[PET-OMat-S (machine-learned potential)] Ti2Sn (I4/mmm): lowest zone-centre optic mode frequency (negative when imaginary) = 180.9 cm-1